| compound | symmetry | system | functional | remark | result |
|---|---|---|---|---|---|
| GdB12 | Fm-3m | - | PBEsol | - | calculated band-gap energy 0.0 eV |
| PtPdGe2 | P21 | neutral Pt-on-Pd antisite, supercell size: 32 atoms | PBEsol | - | mean outward displacement of first-shell atoms from the defect site 0.007 Å; maximum change in position of a host atom 0.046 Å |
| CrF3 | R-3c | H incorporated on the F sublattice, substitution level 1/24 | PBE | - | ΔE_sub 4.1 eV |
| Cu4OSe | P-43m | (110) face, t_film = 6.6 Å | MACE-MPA-0 (machine-learned potential) | - | γ_surf 0.4 J/m² |
| ordered Mg0.5Cd0.5S0.5Se0.5 | R3m | (11-20) face, t_film = 8.3 Å | HSE06 | - | calculated band-gap energy 3.2 eV |
| ordered Hf0.5Ti0.5Si0.5Ge0.5 | Pmmm | - | PBEsol | - | density of states within about 0.4 eV of the Fermi energy 0.576 states/eV per atom |
| Al3AsSb2 | Imm2 | (010) face, t_film = 19.1 Å | rSCAN | doubtful: it includes the strain energy of another functional's geometry | γ_surf 0.6 J/m² |
| InAuPdSn | P3m1 | - | PBE | - | density of states within about 0.2 eV of the Fermi energy 0.507 states/eV per atom; Fermi velocity averaged over the Fermi surface 7.892 10⁵ m/s |
| MgScGaO4 | R3m | In incorporated on the Mg sublattice, substitution level 1/4 | PBEsol | - | calculated max. energy gap near E_F 2.687 eV; calculated E_gap (HOMO-LUMO) 0.000 eV |
| AuCu3 | P-6m2 | neutral Au vacancy, 36-atom cell | PBEsol | - | density of states within about 0.4 eV of the Fermi energy 0.314 states/eV per atom |
| In4GaP2As3 | Imm2 | - | LAK | doubtful: it includes the strain energy of another functional's geometry | mixing energy relative to Ga5P2As3 and In5P2As3 in the Imm2 structure 11.97 meV atom⁻¹ |
| Zr2NbCN2 | Imm2 | (010) face, t_film = 9.1 Å | optB88-vdW | doubtful: it includes the strain energy of another functional's geometry | γ_surf 1.7 J/m² |